MS2 gives MoNbS4 in P-6m2 a density of states N(E) averaged over approximately EF ± 0.2 eV of 0.417 states/eV per atom.
r2SCAN gives Al2WMo in C2/m (+1% biaxial strain in the (001) plane) a density of states N(E) averaged over approximately EF ± 0.2 eV of 0.471 states/eV per atom, a Fermi-surface average of vF of 6.704 10⁵ m/s, an E(ε) − E(0) of 3.637 meV atom⁻¹ and an average in-plane stress (tensile positive) of 3.782 GPa.
PBE gives Co3Ge2 in P-6m2 a density of states N(E) averaged over approximately EF ± 0.2 eV of 0.846 states/eV per atom, a spin polarization near EF of -25.87 % and a highest spin magnetic moment among all atomic sites of 0.826 μB.
PBE gives B1 LaS a density of states N(E) averaged over approximately EF ± 0.2 eV of 0.586 states/eV per atom, a Fermi-surface average of vF of 6.808 10⁵ m/s, a polycrystalline shear modulus in the Voigt-Reuss-Hill approximation of 40.72 GPa, a Young's modulus E in the Hill approximation of 104.6 GPa, an elastic constant C11 of 192.3 GPa and an elastic constant C12 of 24.96 GPa.
r2SCAN+rVV10 gives Sn3CuO4 in P4mm a density of states N(E) averaged over approximately EF ± 0.2 eV of 0.197 states/eV per atom.
PBEsol predicts that B2 RhY in Pm-3m (remark: doubtful) has a density of states N(E) averaged over approximately EF ± 0.2 eV of 0.522 states/eV per atom and a Fermi-surface average of vF of 4.915 10⁵ m/s.
r2SCAN gives Mg3Lu in Pm-3m a density of states N(E) averaged over approximately EF ± 0.2 eV of 0.704 states/eV per atom, a Fermi-surface average of vF of 5.746 10⁵ m/s, a polycrystalline shear modulus in the Voigt-Reuss-Hill approximation of 14.17 GPa, a Young's modulus E in the Hill approximation of 38.38 GPa, an elastic constant C11 of 44.42 GPa and an elastic constant C12 of 43.45 GPa.
RPBE predicts that rutile TaO2 has a density of states N(E) averaged over approximately EF ± 0.2 eV of 0.425 states/eV per atom.
PBE+D3(BJ) gives TaPBr in P-6m2 (remark: doubtful) a density of states N(E) averaged over approximately EF ± 0.2 eV of 0.296 states/eV per atom.
PBEsol gives ZnAg2Li4Ge in R3m (uniaxial strain ε = +1.5% along [0001]) a density of states N(E) averaged over approximately EF ± 0.2 eV of 0.264 states/eV per atom, an E(ε) − E(0) of 0.900 meV atom⁻¹ and a longitudinal stress in uniaxial tension (+) or compression (−) of 1.474 GPa.
PBE predicts that Cr2TiGe6 in C222 has a density of states N(E) averaged over approximately EF ± 0.2 eV of 0.380 states/eV per atom, a spin polarization near EF of -11.03 % and a highest spin magnetic moment among all atomic sites of 1.072 μB.
PBEsol predicts that HfZrTi2Si4 in Pm (+1.2% biaxial strain in the (001) plane) has a density of states N(E) averaged over approximately EF ± 0.2 eV of 0.283 states/eV per atom, an E(ε) − E(0) of 3.875 meV atom⁻¹ and an average in-plane stress (tensile positive) of 3.334 GPa.